HSE06@PBE run on Y₂TaNbO₈ (C2, monoclinic), neutral O vacancy (site 4 of 4), cell size N_atoms = 24 finished: calculated widest gap near the Fermi level = 3.478 eV, calculated gap between filled and empty levels = 2.020 eV
HSE06 hybrid DFT run on defect chalcopyrite CdAl₂Te₄ finished: calculated widest gap near the Fermi level = 2.557 eV, calculated gap between filled and empty levels = 2.557 eV
HSE06@PBE run on CuPt-ordered Ga2PAs (R3m), neutral As-on-P antisite, 28-atom cell finished: calculated widest gap near the Fermi level = 0.966 eV, calculated gap between filled and empty levels = 0.966 eV [observed: undoped GaP0.5As0.5 (alloy, F-43m): band gap 2.05 eV]
HSE06 hybrid DFT run on HfZrSnS6 (P3m1), Bi substituting for Zr, 1 in 4 (remark: doubtful: the moment doesn't fit the electron count, so bands are partly filled on this k-mesh) finished: calculated widest gap near the Fermi level = 1.119 eV, calculated gap between filled and empty levels = 0.000 eV, net spin moment of the cell = 0.502 μB, largest spin moment on one atom = 0.043 μB